Calculated properties

Q: What does optB88-vdW//rev-vdW-DF2 give for Mo(acac)3 adsorbed on Mo(110) precovered with 14.3 Al per nm² (1.75 nm² cell, acac: acetylacetonate) (remark: the same calculation in rev-vdW-DF2 missed its lab check on clean surfaces; it binds differently on the clean surface)?
A: The E$_{ads}$ − E$_{ads}$(clean surface), positive if weaker is 5.62 eV.

Q: What does rev-vdW-DF2 give for atomic O adsorbed on Rh(111) precovered with 1.9 (MeCp) per nm² (1.57 nm² cell) (remark: this method missed its lab check on clean surfaces; the clean surface's cell may differ in width)?
A: The E$_{ads}$ − E$_{ads}$(clean surface), positive if weaker is 0.00 eV.

Task: estimate the rev-vdW-DF2 result for Al(CH$_3$)$_3$ adsorbed on the Ru(10-15) surface precovered with 5.9 × 10^14 Al atoms/cm² (periodic surface cell of 1.35 square nanometres) (remark: this method missed its lab check on clean surfaces; an adsorbed state may be short-lived; it may split as it lands; the clean surface was searched harder than the layer).
Answer: E$_{ads}$ − E$_{ads}$(clean surface), positive if weaker 0.77 eV

Q: What does r²SCAN+rVV10//rev-vdW-DF2 give for CH$_2$CH$_2$OH adsorbed on Ir(111) precovered with 2.5 Me-amd per nm² (1.61 nm² cell, Me-amd: N,N'-dimethylacetamidinate) (remark: the same calculation in rev-vdW-DF2 missed its lab check on clean surfaces; the clean surface's cell may differ in width)?
A: The E$_{ads}$ − E$_{ads}$(clean surface), positive if weaker is 0.41 eV.